{"formula": "GaN", "case": "S on the N site adjacent to Mn on the Ga site, Cs-symmetric defect, net charge 0", "xc": "HSE06 at r2SCAN's lattice", "average distance between the defect S atom and 3 neighboring Ga atoms [Å]": 2.235}